Within r²SCAN, LiPd2H4 (space group Cmcm) is found to have a formation energy of -0.2 eV/atom.
ordered MgTe0.8Se0.2 (space group P3m1) was studied in r2SCAN+rVV10, where its modulus of elasticity in shear equals 13 GPa and its E-modulus equals 36 GPa.
ordered Ba0.5Ca0.5NbO3 (space group R32) was studied in G0W0 from r2SCAN, where its band narrowing at E_F from r2SCAN to G0W0 equals 7 %, its width of the occupied bands in r²SCAN-based single-shot GW equals 0.98 eV and its quasiparticle renormalization factor Z at E_F from G₀W₀ on top of r²SCAN equals 0.63.
Within r2SCAN+rVV10, Te2Se4 (space group P-1) is found to have a K_0 of 16 GPa.
Within r²SCAN, AlB2-type MgB2 is found to have a net spin moment of 0.0 μ_B/atom.
AgNO3 (space group Pbca) was studied in HSE06+D3, where its calculated energy gap equals 3.9 eV.
Within Boltzmann equation in r2SCAN, CuTa3O8 (space group P21/c) (temperature: 300) is found to have a r2SCAN BTE lattice thermal conductivity at 300 K, averaged over x, y and z of 4.69 W/m-K, a lattice thermal conductivity along the least conductive direction at 300 K (r2SCAN) of 2.93 W/m-K, a lattice thermal conductivity anisotropy κ_max/κ_min at 300 K (r2SCAN) of 1.9, a mean phonon Γ/ω (r2SCAN, 300 K) of 2.3 % and a fractional contribution of intermode tunnelling to κ_ph at T = 300 K from the phonon Boltzmann equation in r2SCAN of 14.76 %.
Sc2CuGa8 (space group P4/mmm) was studied in r²SCAN, where its K_0 equals 85 GPa.